transition-state theory on optB88-vdW//r2SCAN+rVV10 (no better than guessing on published processes) gives the initial uptake of methoxo(methyl)bis(methylcyclopentadienyl)hafnium after the inhibitor butanal (100 Pa; a layer with a one-molecule gap in each cell wherever it stays) on clean tungsten (110) versus OH-terminated amorphous SiO2 (4.1 OH/nm²) (gas-phase precursor at a pressure of 10 Pa) (remark: r2SCAN+rVV10 missed its lab check on sticking probabilities; first steps on ideal surfaces, not a film's selectivity; one patch of a glass that a learned potential made; the reference surface relaxed to a lower form; the slab has a lower form; this approach missed its lab check on selectivity; uptake on W(110) may be too high) a log10 of the W(110)/SiO2 uptake rate ratio at 150 °C of -7.0, a log10 of the W(110)/SiO2 uptake rate ratio at 250 °C of -7.2 and a log10 of the W(110)/SiO2 uptake rate ratio at 350 °C of -7.3.